DFT results

1. Mg$_8$AgLu$_2$LiS$_{12}$ (C2, monoclinic), temperature: 450: Boltzmann equation in r2SCAN r2SCAN BTE lattice thermal conductivity at 450 K, averaged over x, y and z 1.13 W/m-K, lattice thermal conductivity along the least conductive direction at 450 K (BTE, r2SCAN) 1.09 W/m-K, lattice thermal conductivity anisotropy ratio κ$_{max}$/κ$_{min}$ at 450 K (BTE, r2SCAN) 1.06, mean relative phonon linewidth at 450 K (BTE, r2SCAN) 6.80 %